We ran rMGGAC on magnesium aluminum oxide [Cmcm] (remark: doubtful) and found that its hole effective mass (harmonic mean over directions) is 1.221 m_0.

We ran HSE06 on Pt2ZnGa2 [P-3m1] and found that its lowest optical-branch frequency at the BZ center (negative for an imaginary mode) is 89.00 cm-1.

We ran SCAN0 on C$_{4}$H$_{10}$F$_{4}$PbS$_{2}$ [P2$_{1}$/c] and found that its calculated minimum vertical band gap is 4.748 eV.

When GdRhP [I41md] is calculated with PET-OMat-S (machine-learned potential), the G$_{VRH}$ is 37.85 GPa, the Hill-averaged Young's modulus is 102.6 GPa, the elastic stiffness coefficient c$_{11}$ is 147.1 GPa, the elastic stiffness coefficient c$_{12}$ is 81.22 GPa, the elastic stiffness coefficient c$_{13}$ is 112.4 GPa and the elastic stiffness coefficient c$_{33}$ is 204.2 GPa.

When HfTiSe$_{4}$ [Cm] is calculated with r2SCAN (remark: doubtful: it includes the strain energy of another functional's geometry), the enthalpy of formation is -1.41 eV per atom.

We ran N12-SX on SrMg$_{6}$Al$_{2}$ [P4/mmm] (+0.75% equibiaxial strain in (001)) and found that its calculated bandgap is 0.00 eV.

When YPdAs$_{2}$ [P4/nmm] is calculated with PET-OMat-S (machine-learned potential), the cell volume per atom is 19.8 Å^3/atom.

When Ti$_{2}$Cr$_{2}$C$_{3}$ [R3m] is calculated with RPA@r²SCAN (remark: doubtful: it includes the strain energy of another functional's geometry), the enthalpy of formation is -0.33 eV per atom.

We ran PET-OMAD-S+D3(BJ) (machine-learned potential) on MgCd$_{3}$Zn$_{2}$Te$_{6}$ [P3m1] and found that its cell volume per atom is 30.8 Å^3/atom.

We ran r2SCAN on Zn$_{3}$In$_{2}$Se$_{6}$ [R3] ([11$\bar{2}$0] axis strained uniaxially by +1.5%) and found that its hole effective mass (harmonic mean over directions) is 0.379 m_0, its energy relative to the unstrained structure is 1.024 meV atom⁻¹ and its σ (uniaxial, tension positive) is 0.876 GPa.

We ran r2SCAN on CdAsP [C2] and found that its length of lattice vector a is 7.379 Å, its b-axis length is 5.695 Å, its c lattice constant is 6.426 Å, its crystallographic density D$_{x}$ is 5.617 g/cc, its average nearest-neighbor distance ⟨d$_{NN}$⟩ is 2.500 Å and its lattice parameter β (conventional cell) is 107.1 °.

When GeTi4S7Se3 [P3m1] is calculated with r2SCAN, the density of states within about 0.4 eV of the Fermi energy is 0.215 states/eV per atom.

When C$_{5}$H$_{12}$Se$_{4}$ [I$\bar{4}$] is calculated with rVV10, the cell volume per atom is 12.3 Å^3/atom.

When Sn$_{4}$Pb$_{2}$STe$_{5}$ [P3m1] ([11$\bar{2}$0] axis strained uniaxially by +3%) is calculated with HSE06, the calculated minimum vertical band gap is 0.565 eV.

When Ca2SnO4 [Pbam] (+3% biaxial strain in the (010) plane, other dimensions held) is calculated with HSE06+BSE, the real part of the complex refractive index at 589 nm with excitonic effects is 2.002.

We ran GW (G0W0 from r²SCAN) on Ga$_{2}$BPAs$_{2}$ [Imm2] and found that its calculated minimum vertical band gap is 1.293 eV.